Compound, Symmetry, System, Theory, Bader charge of Ag (at the transition state) [e], Magnetic moment of Ag (at the transition state) [μB], Relaxation volume (at the transition state) [Å³], Shortest Ag-C distance (at the transition state) [Å]
ZrC, Fm-3m, "vacancy-mediated silver diffusion, on Zr's site, paired with a vacancy of Zr", DFT-r2SCAN, 0.01, 0, 4.7, 2.36